Calculated properties

Within r²SCAN+rVV10//rev-vdW-DF2, CH2OH on the (110) surface of molybdenum precovered with 7.1 CO species per nm² (slab cell with a surface area of 1.12 nm²) (remark: the same calculation in rev-vdW-DF2 missed its lab check on clean surfaces) is found to have a formation energy relative to CH4(g), H2O(g) and H2(g) of 0.51 eV and a change in adsorption energy relative to the clean surface (positive = weaker binding) of 0.04 eV. An O atom (bonded to 2 Si at 1.61 to 1.65 Å with an angle of 143°; 4.2 Å from the defect's centre; 0.6 Å into the amorphous SiO2 from the Si0.75Ge0.25/SiO2 interface at the channel's upper face) at a Si vacancy with added H (charge -1; 2.6 Å into the Si0.75Ge0.25 from the Si0.75Ge0.25/SiO2 interface at the channel's upper face) in a stack of HfO2 with an interfacial layer of SiO2 on Si0.75Ge0.25(001) strained to match silicon was studied in r²SCAN ΔSCF on HSE06 geometries (remark: atoms' shifts narrowly missed their lab check; one small model of the interface; the alloy is an ordered stand-in), where its O 1s binding energy shift with respect to the same atom without the defect equals -0.21 eV. the reaction of H3PO4 in water that breaks the Si-O bond of Si(OH)3-OSi(CH3)3 (cluster model of a silylated oxide or low-k film) (with 3 extra explicit water molecules and 1 M etchant, via an associative route) was studied in LC-ωPBE-D3(BJ)/SMD//B3LYP-D4 (remark: this method missed its lab check), where its Gibbs free energy barrier at 25 °C (largest rise from the reactants or any preceding minimum) equals 73.5 kJ mol⁻¹ and its log10 of the Eyring rate constant per bond (s⁻¹) at 25 °C and 1 M etchant equals -0.1. Within binary-encounter-Bethe (BEB) theory on G0W0 levels//ωB97X-D3(BJ), gaseous HfH2 (name: hafnium dihydride) (remark: not checked against measurements; spin-contaminated) is found to have a maximum total ionisation cross section by electron impact of 7.50 Å² and a peak position of the electron-impact ionization cross section of 50 eV. Fe on Ga's site next to Ge on Ga's site in wurtzite GaN (P63mc) (net spin 5 μB at charge +1 and 4 μB at charge 0) was studied in HISS (remark: such values missed their lab check), where its Franck–Condon energy EFC in final charge state +1, from the ground-state geometry of initial charge state 0 equals 0.62 eV, its Huang–Rhys factor in charge state +1, starting from the geometry of charge state 0 equals 8.6, its 1D effective phonon energy ħΩ, charge +1, +1/0 CCD equals 68 meV, its Franck–Condon energy EFC in final charge state 0, from the ground-state geometry of initial charge state +1 equals 0.61 eV, its Huang–Rhys factor in charge state 0, starting from the geometry of charge state +1 equals 8.8 and its 1D effective phonon energy ħΩ, charge 0, +1/0 CCD equals 64 meV. The removal of one surface atom as SiCl(g) on pristine p(2×2)-reconstructed Si0.5Ge0.5(100) slab with tilted dimers after Cl adsorption at 4.9 per nm² (1.23 nm² slab cell) was studied in RPBE//r²SCAN+rVV10 (remark: not checked against measurements; an upper bound; one random arrangement of the alloy), where its energy of removal at the most favourable site found, using surface ligands where any are needed equals 3.69 eV. Mg incorporated on the Al sublattice paired with Ca incorporated on the Al sublattice in wurtzite AlN (P63mc) (charge 0, spin 1, about Cs symmetry, nucleus: N with 4 Al at 1.86 to 1.90 Å, 2.79 Å from the atom with the most spin, mean of 2 alike) was studied in r²SCAN on HSE06 geometries (remark: the ground state is unsure; in a test radical the isotropic part was over 25% off the all-electron value), where its a_iso(¹⁴N) equals 2.32 MHz and its dipolar hyperfine coupling T of ¹⁴N (A∥ = A_iso + 2T) equals 1.88 MHz. Within rev-vdW-DF2, HCN adsorbed on (110)-oriented, Al/Co-terminated CoAl after prior adsorption of 2.2 I atoms per nm² (slab cell with a surface area of 0.91 nm²) is found to have a net Bader charge of the adsorbate of -1.36 e, a ΔΦ (after minus before adsorption) of -0.24 eV and a top harmonic vibrational frequency of the adsorbed species of 2983 cm⁻¹.